## gaseous F2, name: fluorine
binary-encounter-Bethe (BEB) theory on G0W0 levels//ωB97X-D3(BJ) results
remark: not checked against measurements
total ionisation cross section σ$_{ion}$ for 500 eV electrons: 1.69 Å²
total ionisation cross section σ$_{ion}$ for 1000 eV electrons: 1.09 Å²